First-principles data

Within SCAN+rVV10, AgHSe (space group Aem2) (+2% biaxial strain in the (100) plane) is found to have a computed electronic band gap of 1.3 eV. Within DFT (PBEsol), Au2Ba2CoO2Se2 (space group I4/mmm) is found to have an average volume per atom of 19 Å3/atom. AgCdKS2 (space group P2/c) was studied in SevenNet-l3i5 (machine-learned potential), where its average volume per atom equals 28 Å3/atom. CoLa2NiRh2 (space group C2/m) was studied in HSE06 hybrid DFT, where its average volume per atom equals 17 Å3/atom. Within r2SCAN meta-GGA, Ag2BiGaS4 (space group I-4) (lattice fixed to that of Ag2BiGaSe4) is found to have a total (electronic + ionic) dielectric constant of 15. CaCdO6Sn2 (space group Imm2) was studied in HSE06 hybrid DFT, where its computed direct gap Eg,dir equals 3.252 eV. Within MACE-MPA-0 (machine-learned potential), K2NiO2Se2Sr2 (space group I4/mmm) (remark: without LO-TO splitting) is found to have a top zone-centre optical mode of 361 1/cm. In2TeSe (space group P4mm) was studied in MACE-MPA-0 (machine-learned potential), where its E_f equals -0.4 eV atom⁻¹. MgNY3 (space group Pm-3m) (biaxially strained by +1.5% in the (001) plane) was studied in r2SCAN meta-GGA, where its lowest zone-center optical phonon frequency (negative if imaginary) equals 117.2 1/cm. Be4SeTe3 (space group Amm2) was studied in r2SCAN meta-GGA, where its lowest zone-center optical phonon frequency (negative if imaginary) equals 27.95 1/cm, its mean high-frequency relative permittivity equals 6.297 and its polarization-averaged long-wavelength refractive index equals 2.509. Within HSE06 hybrid DFT, VRh2Ir (space group P4/mmm) (remark: doubtful: it includes the strain energy of another functional's geometry) is found to have an E_f of -0.5 eV atom⁻¹. Sr2MgSb2 (space group Cmc21) was studied in mBEEF, where its average volume per atom equals 35 Å3/atom. Within r2SCAN meta-GGA, InO4Ta (space group F-43m) is found to have a lowest zone-center optical phonon frequency (negative if imaginary) of 16.42 1/cm, a mean high-frequency relative permittivity of 2.199, a polarization-averaged long-wavelength refractive index of 1.483 and an extraordinary minus ordinary refractive index of 0.000. NTaV3 (space group Pm-3m) was studied in r2SCAN+SOC, where its E_f equals -0.5 eV atom⁻¹. Within rSCAN, Br6NiRa (space group R-3m) is found to have an electronic density of states near the Fermi level (within about 0.2 eV) of 0.373 states/eV per atom. Hf2Ru (space group P4/mmm) was studied in r2SCAN meta-GGA, where its average volume per atom equals 19 Å3/atom. Within SevenNet-l3i5 (machine-learned potential), AlLa2 (space group C2/c) (remark: doubtful: it relaxed to a cell whose proportions differ from the given one's by over 8%; without LO-TO splitting) is found to have a top zone-centre optical mode of 185 1/cm. Within HSE06 hybrid DFT, AuMoTi2 (space group P4/mmm) is found to have an E_f of -0.3 eV atom⁻¹. NbO (space group Pm-3m) (under 2.5 GPa pressure) was studied in DFT (PBEsol), where its electronic density of states near the Fermi level (within about 0.2 eV) equals 0.374 states/eV per atom, its polarization-averaged intraband plasma energy equals 5.633 eV and its direction-averaged ρλ equals 9.918 10⁻¹⁶ Ω m². Al4GaInPd4 (space group C2/m) (uniaxial strain ∥ [001]: -1%) was studied in HISS, where its computed electronic band gap equals 0.0 eV. As4Ga5In2P3 (space group R3m) was studied in DFT (PBEsol), where its average electron effective mass equals 0.04 m_0. As measured, OsSi (P213) has a band gap of 0.34 eV (cubic). Within SOGGA11-X, FeSi-type OsSi (space group P2_13) is found to have a computed direct gap Eg,dir of 2.909 eV. IrO4Pd (space group Cmmm) was studied in DFT (PBEsol) (remark: doubtful), where its average volume per atom equals 11 Å3/atom. Within PBEsol+D3(BJ), CaO4Sr (space group C2) is found to have a computed electronic band gap of 2.9 eV.